Simulation summary

- (101) face of alpha-cristobalite SiO2 with 2.4 O-bound trimethylsilyl groups and 2.4 OH groups per square nanometre, surface C atom (bonded to 3 H, and to B of the adsorbate; 0.5 Å below the adsorbate-free surface's top heavy atom) beside reacted BH3 (turned into CH6B (with CH3 from the slab, on Si)), coverage 0.61 per nm²: r2SCAN+rVV10 (remark: one of several forms of this termination; other products may be lower) length of the C–H bond 1.09 angstrom, C(surface)-B(adsorbate) bond distance 1.60 angstrom
- hydroxylated monoclinic HfO2(-111) surface (2.3 terminal OH/nm², 2.3 bridging OH/nm²), C atom (bonded to H, O and 2 C; one of 4 alike) of intact adsorbed Hf(OiPr)4, coverage 0.57 per nm²: r2SCAN+rVV10 length of the C–H bond 1.10 angstrom, length of the C–O bond 1.41 angstrom, C-C bond distance 1.52 angstrom, height z (z = 0 at the top heavy atom of the adsorbate-free surface) 3.9 angstrom